Calculations on gaseous SbH2(NEt2) (name: (diethylamido)dihydridoantimony) with ωB97M-V without VV10//ωB97X-D3(BJ) (remark: not checked against measurements) yield a mean static electronic polarizability of 15.3 Å³.
With ωB97M-V without VV10//ωB97X-D3(BJ), we obtain for gaseous PMe2(tBu) (name: (tert-butyl)dimethylphosphine) (remark: not checked against measurements) a mean static electronic polarizability of 15.5 Å³.
With ωB97M-V without VV10//ωB97X-D3(BJ), we obtain for gaseous Ga(OH)(Me-amd)2 (name: bis(N,N'-dimethylacetamidinato)(hydroxo)gallium) (remark: not checked against measurements) a mean static electronic polarizability of 24.1 Å³.
Calculations on gaseous TaCl4(hfac) (name: tetrachloro(hexafluoroacetylacetonato)tantalum) with ωB97M-V without VV10//ωB97X-D3(BJ) (remark: not checked against measurements) yield a mean static electronic polarizability of 26.0 Å³.
With ωB97M-V without VV10//ωB97X-D3(BJ), we obtain for gaseous LaEt3 (name: triethyllanthanum) (remark: not checked against measurements) a mean static electronic polarizability of 19.7 Å³.